Calculated properties

hybrid DFT (HSE06) run on magnesium manganese chloride MgMn2Cl6 in C2/m, monoclinic, neutral Cl monovacancy (next to 2 Mg and 1 Mn), 36-site supercell (remark: not the ground state; doubtful: the run may have ended in a false, metastable or unconverged electronic or spin state) finished: calculated widest gap near the Fermi level = 3.232 eV, calculated gap between filled and empty levels = 1.273 eV, net spin moment of the cell = 39 μB
GW (G0W0@HSE06) run on Zn6SeTe5 in Pm finished: calculated widest gap near the Fermi level = 2.198 eV, calculated gap between filled and empty levels = 2.198 eV
DFT (r2SCAN) run on M-type gadolinium tantalate in C2/c, monoclinic, Ti substitutional on Ta, 1 of 4 replaced finished: calculated widest gap near the Fermi level = 3.890 eV, calculated gap between filled and empty levels = 0.000 eV
HSE06+D3(BJ) run on ordered W0.75Mo0.25S1.5Se0.5 in Imm2, orthorhombic finished: calculated widest gap near the Fermi level = 1.230 eV, calculated gap between filled and empty levels = 1.230 eV